Calculated properties

MnPd3Cu4 (Immm) was studied in DFT (r2SCAN), where its shear modulus equals 58 GPa and its Young's modulus equals 155 GPa.